DFT (r2SCAN) run on GaPd2MgLa in I-4m2, #119 finished: absorption of a small sphere in water (400 to 700 nm) = 25 μm²/μm³, absorption of a small sphere in water (700 to 1350 nm) = 4.1 μm²/μm³
r²SCAN+rVV10 run on 2,5-dithiobiurea in C2/c, #15 finished: energy of formation = -0.1 eV/atom
DFT (r2SCAN) run on Au2SiBi in R-3m, #166 finished: energy of formation = 0.1 eV/atom
DFT (r2SCAN) run on Au4Ca2Ba in Immm, #71 finished: energy of formation = -0.8 eV/atom
hybrid DFT (HSE06) run on SrBaAsH in P6_3mc, #186 finished: calculated least direct gap = 2.65 eV, calculated band gap with spin-orbit coupling = 2.41 eV
DFT (r2SCAN) run on MgHfP2 in R-3m finished: unscreened plasma energy of free electrons = 2.33 eV, least unscreened plasma energy over polarisations = 2.05 eV, lowest plasmon = 0.59 eV, width of clear window above plasmon = 0.61 eV, sunlight absorbed by an opaque piece = 57 %, daylight through a 10 nm film = 32 %
DFT (r2SCAN) run on Sn4RhCoCa2 in Amm2, #38 finished: states at the Fermi level per eV per atom of its element (Ca 3d) = 0.26, states at the Fermi level per eV per atom of its element (Co 3d) = 0.94, states at the Fermi level per eV per atom of its element (Rh 4d) = 0.35, states at the Fermi level per eV per atom of its element (Sn 5s) = 0.041, states at the Fermi level per eV per atom of its element (Sn 5p) = 0.28
DFT (r2SCAN) run on ZrSc2YSb2 in I4mm, #107 finished: reflectance (450 nm) = 40 %, reflectance (550 nm) = 39 %, reflectance (633 nm) = 41 %, reflectance (650 nm) = 42 %
DFT (r2SCAN) run on Al4NiDy in Cmcm, #63 finished: electrons per atom (filled shells, Dy 5d) = 2.5, band centre from the Fermi level (filled shells, Dy 5d) = -2.58 eV, electrons per atom (filled shells, Ni 3d) = 8.9, band centre from the Fermi level (filled shells, Ni 3d) = -2.62 eV, electrons per atom (filled shells, Al 3p) = 2.2, band centre from the Fermi level (filled shells, Al 3p) = -3.54 eV
DFT (r2SCAN) run on Ir2Tb3Ge3 in Cmcm, #63 finished: elastic constant (C44) = 58.5 GPa, elastic constant (C55) = 58.2 GPa, elastic constant (C66) = 51.5 GPa
r²SCAN+U run on CaMgMnF6 in P-31c finished: field gradient Vzz (F) = 5.18 ×10²¹ V/m², field gradient's asymmetry (F) = 0.75
DFT (r2SCAN) run on CdInO5As in C2/c, #15 finished: mean electron mass = 0.30 m_e
DFT (r2SCAN) run on Ti4BBi2 in I4/m, #87 finished: net moment = 0.0 μB/atom
r²SCAN+rVV10 run on IrBiTe in P2_1/c, #14 finished: states at the Fermi level = 0.13 per eV per atom
r²SCAN+rVV10 run on GaLa4SbO in Cmcm, #63 finished: field gradient Vzz (Ga) = -1.89 ×10²¹ V/m², field gradient's asymmetry (Ga) = 0.67, quadrupole coupling size (Ga) = 7.83 MHz, highest NQR line (Ga) = 4.20 MHz, field gradient Vzz (Sb) = 5.76 ×10²¹ V/m², field gradient's asymmetry (Sb) = 0.13
r²SCAN+rVV10 run on TbPuPBr2 in P3m1 finished: states at the Fermi level = 0.33 per eV per atom